Computed values

ordered LiIn0.75Ga0.25Se2 (#160), +1% equibiaxial strain in (0001); DFT (LDA); calculated band gap: 0.00 eV
cubic Cs3Sb (Fm-3m); GW (G0W0@PBEsol); calculated band gap: 1.26 eV [experimental value: band gap = 1.6 eV (DO3)]